DFT results

YSc2Au6 [C2/m] / DFT-r2SCAN / real part of the dielectric function at 633 nm 1.8 / ε″(633 nm) 17
In5Mg7 [No. 12] / DFT-r2SCAN / real part of the dielectric function at 633 nm -36 / ε″(633 nm) 17